Simulation summary

Hf2Ge (hafnium germanide) (space group I4/mcm) was studied in DFT (r2SCAN) (remark: −2.72 eV on another face), where its meta-GGA (r2SCAN) adsorption energy for *F equals -3.206 eV.